compound, space group, case, method, remark, result, measured
Y2CdSe4, P3m1, at 1.5 GPa, PBEsol, -, lattice constant a 4.603 Å; lattice constant c 12.02 Å; density 4.562 g/cm³; mean distance to the nearest neighbour 2.612 Å, -
monoclinic Ag1 Cu1 In1 Sn1, "Pm, No. 6", at 3 GPa, PBE, -, density of states within about 0.2 eV of the Fermi level 0.336 states/eV per atom, -
bcc Ru, -, -, LDA, -, density of states within about 0.2 eV of the Fermi level 1.866 states/eV per atom; mean Fermi velocity 3.896 10⁵ m/s, -
orthorhombic ordered Cd0.5Hg0.5Te, "Pmn2_1, No. 31", -, r²SCAN, without LO-TO splitting, highest zone-center phonon frequency 146 cm-1, -
rhombohedral ordered Sc0.6Al0.4N, "R-3m, No. 166", [11-20] axis strained uniaxially by +1.5%, PBE, -, mean transverse strain -0.308 %, -
cubic Mg3 P2, "Pn-3m, No. 224", -0.75% (111) biaxial strain, PBE, -, theoretical smallest direct gap 1.166 eV, unstrained Mg3 P2 (Ia-3): band gap = 1.6 eV (approximate value)
monoclinic B3 Ir2, "C2/m, No. 12", [001] axis strained uniaxially by -0.75%, r²SCAN, -, volume 10.1 Å³/atom, -
tetragonal V1 W1, "I4_1/amd, No. 141", "(001)-plane biaxial strain: -4.5%, cell clamped out of plane", PET-MAD-S 1.6 (machine-learned potential), -, "energy relative to the unstrained cell 90.86 meV/atom; mean in-plane stress, positive in tension -24.18 GPa", -
cubic Ti1 V2, "Fd-3m, No. 227", [111] axis strained uniaxially by -1.5%, PBEsol, -, "density of states within about 0.2 eV of the Fermi level 2.548 states/eV per atom; energy relative to the unstrained cell -0.298 meV/atom; uniaxial stress, positive in tension 0.265 GPa", -
HfNb2CN2, Imm2, +1.2% uniaxial strain along [010], PBEsol, -, volume 11.1 Å³/atom, -
hexagonal N1 V1, "P6_3/mmc, No. 194", -, PBE, -, formation energy -1.01 eV/atom, "N1 V1 (Fm-3m): formation enthalpy = -217.2 kJ/mol, or -1.126 eV/atom (298 K)"
monoclinic ordered Cd0.5Zn0.5WO4, "P2, No. 3", -0.8% (100) biaxial strain, PBE, -, volume 12.2 Å³/atom, -